DFT results

Si7C (Amm2), neutral O interstitial, 32-atom cell, Si-rich by r2SCAN → formation energy -3.2 eV
Ga3PAs2 (Pmn21), (100) surface, 5.9 Å film by WC → theoretical band gap 0.2 eV
SnZrGe$_{2}$O$_{8}$ (No. 2) by MACE-MPA-0 (machine-learned potential) → elastic Debye temperature 635.9 K
Si$_{3}$H, Sb on the Si site ($\mathrm{Sb_{Si}}$) (site 2 of 3) in a sheet, 1 in 24 by PBEsol (remark: doubtful) → net spin moment of the cell 0.327 μB, largest spin moment on one atom 0.007 μB
Nb$_{3}$Sr$_{2}$BaO$_{9}$ (No. 164) by r2SCAN → theoretical band gap 0.0 eV
HfVSi4 (Amm2), (010) surface, 3.6 Å film by PET-OMat-S (machine-learned potential) → surface energy 1.8 J/m2
Al$_{5}$Mo (No. 182) by r2SCAN → density of states within about 0.4 eV of the Fermi level 0.187 states/eV per atom
ordered Ga$_{0.25}$Al$_{0.75}$N (No. 8) by PET-OMAD-S (machine-learned potential) → formation energy -1.3 eV/atom
TiBaO$_{3}$ (No. 20), neutral O-site vacancy ($\mathrm{V_{O}}$) (site 4 of 5), 30-atom cell by PBEsol → mean outward shift of the defect site's first shell of neighbours 0.226 Å, largest shift of a host atom 0.387 Å
CrZrHfN$_{3}$ (No. 156), neutral N self-interstitial ($\mathrm{N_{i}}$), 36-atom cell by r2SCAN → density of states within about 0.4 eV of the Fermi level 0.233 states/eV per atom, spin polarisation near the Fermi level 6.07 %, net spin moment of the cell 0.774 μB, largest spin moment on one atom 2.291 μB
Ag2In5 (C2/m), (001) surface, 14.2 Å film by PBEsol → work function 4.0 eV
BiRh, film with its surfaces parallel to the (10-10) planes, about 7 Å thick, with Mg for the outermost Bi by PBE → mean distance to the nearest neighbour 2.678 Å, height between the outermost atoms 5.050 Å, distance from a replaced site to the nearest atom of the rest of the film 2.666 Å